Calculated properties

diffusion of the pair of substitutional Zr and a vacancy on Si sites along the (112)[1-10] symmetric tilt grain boundary in C11b WSi2 / PBEsol (remark: not checked against measurements) / segregation energy of the defect from the WSi₂ lattice interior (negative = trapped at the boundary): -3.15 eV
diffusion of the interstitial B along the coincidence interface of tetragonal WSi2(110) with Ti-terminated TiN(111), matched at 4:9 surface cells, rotated by 0.2°, TiN strained by 1.2% and 0.4% / r²SCAN (remark: this method missed its lab check; an idealized interface) / segregation energy of the defect from the WSi₂ lattice interior (negative = trapped at the boundary): -2.19 eV